Compound  System  Functional  Remark  Energy of the transition state relative to the gas-phase reactant [eV]
reaction NH3* → NH2* + H* on Ru(0001) precovered with 0.6 cymene per nm²  1.59 nm² cell, cymene: p-cymene  RPBE//rev-vdW-DF2  any barrier to entering the layer is left out  0.82
surface step SiH3OC(CH3)(CHC(CH3)(O))* → SiH2OC(CH3)(CHC(CH3)(O))* + H* on the Mo(321) surface  -  RPBE//rev-vdW-DF2  it probably has a faster way to split  -1.80